Computed values

Br in place of one Si atom 3.1 Å below the Si-terminated C54-TiSi2(111) surface, axes a < b < c
functional: rev-vdW-DF2
remark: this method missed its lab check on pure metals; the clean surface is partly reconstructed
Br_Si defect formation energy with chemical potentials fixed by gas-phase HBr minus ½ H2 for Br and the elemental solid for Si: 1.99 eV
energy of the impurity at this site relative to the same kind of site 4.4 Å deep (negative means more stable here): -0.04 eV

substitutional Mg at the Mo site 1.1 Å below the Si-terminated (112) surface of tetragonal MoSi2, structural relaxation displaces magnesium from the site
functional: RPBE on rescaled rev-vdW-DF2 geometries
remark: the same calculation in rev-vdW-DF2 missed its lab check on pure metals
Mg-for-Mo substitution energy vs. solid magnesium and molybdenum: 2.39 eV
energy of the impurity at this site relative to the same kind of site 5.0 Å deep (negative means more stable here): -0.53 eV

germanium substituted for one silicon atom 1.4 Å beneath the silicon-terminated (011) surface of RhSi with the MnP-type structure, lattice parameters b < a < c
functional: r2SCAN+rVV10 on rescaled rev-vdW-DF2 geometries
remark: the same calculation in rev-vdW-DF2 missed its lab check on pure metals
Ge-for-Si substitution energy vs. solid germanium and silicon: 0.61 eV
energy of the impurity at this site relative to the same kind of site 4.2 Å deep (negative means more stable here): -0.03 eV

single carbon atom substituted into the ruthenium lattice 0.3 Å beneath the (10-11) face, structural relaxation displaces carbon from the site
functional: rev-vdW-DF2
remark: this method missed its lab check on pure metals
substitutional incorporation energy (C supplied by gaseous CH4 minus 2 H2, displaced Ru going to crystalline Ru): 2.31 eV
energy of the impurity at this site relative to the same kind of site 4.4 Å deep (negative means more stable here): -2.23 eV